Computed values

r2SCAN on HSE06 geometries gives the (F_O + In_Hf) complex in m-HfO2 (charge +1, spin 1/2, on the O site with 3 Hf at a mean 2.08 Å, about C1 symmetry, nucleus: Hf with 7 O at 2.04 to 2.20 Å, 2.14 Å from the atom with the most spin) an integrated spin magnetization in the atom's Voronoi volume of -0.016 electrons.
r2SCAN on HSE06 geometries predicts that the point defect Fe_Hf in ordered Hf0.5Zr0.5O2 (Pc) (polar orthorhombic phase, Hf and Zr in alternate (001) planes, charge +1, spin 5/2, about C1 symmetry, nucleus: Hf with 7 O at 2.02 to 2.29 Å, 4.07 Å from the atom with the most spin) (remark: a lower, rearranged state exists) has an integrated spin magnetization in the atom's Voronoi volume of -0.011 electrons.
PBEsol on HSE06 geometries predicts that Pt on Si's site in 3C-SiC (F-43m) (3C polytype, charge +1, spin 1/2, about C1 symmetry, nucleus: Si with 4 C at 1.88 Å, 3.15 Å from the atom with the most spin) has an integrated spin magnetization in the atom's Voronoi volume of 0.018 electrons.
r2SCAN on HSE06 geometries predicts that interstitial Re in diamond cubic Si (Fd-3m) (charge 0, spin 1/2, about D2 symmetry, nucleus: Si with 4 Si at 2.35 to 2.36 Å, 4.5 Å from the atom with the most spin, mean of 4 alike, the lower in axial coupling's size of 2 such) has an integrated spin magnetization in the atom's Voronoi volume of 0.005 electrons.
DD-PBE0 on HSE06 geometries gives the (S_Ge + O_i) complex in Ge (at the measured lattice, charge +1, spin 1/2, about C1 symmetry, nucleus: Ge with 4 Ge at 2.43 to 2.45 Å, 2.43 Å from the atom with the most spin) an integrated spin magnetization in the atom's Voronoi volume of 0.035 electrons.